Simulation summary

With r²SCAN+rVV10, we obtain for a film of YGa₂(0001) on Cu(111) a work of separation of 2.57 J/m², a smallest cross-interface atomic separation of 2.55 angstrom and a ΔΦ (YGa₂ relative to Cu) of -0.95 eV.
Calculations on ScGe on CdSe(10-10) with DFT (r2SCAN) yield an interface energy per unit area of -1.47 J/m².